Crystal; Case; Method; Remark; Number of contacts from film Ga to electrode Zr, normalized by interface area [per nm²]; Shortest distance from a film gallium atom to an electrode zirconium atom [Å]; ⟨d⟩ of Ga(film)–Zr(electrode) contacts [Å]; Number of contacts from film Sc to electrode Zr, normalized by interface area [per nm²]; Shortest distance from a film scandium atom to an electrode zirconium atom [Å]; ⟨d⟩ of Sc(film)–Zr(electrode) contacts [Å]
a shorted capacitor of wurtzite Ga0.67Sc0.33N (0001) between N-ended ZrN(111) electrodes; 8 cation planes thick, ordered alloy with zigzag chains of the rarer cation, rock-salt ZrN strained to fit the film, abrupt single-domain model, at the interface that the polarization points toward; r2SCAN+rVV10; "not checked against measurements; an electrode reconstructed"; 21.1; 3.49; 3.50; 10.6; 3.60; 3.61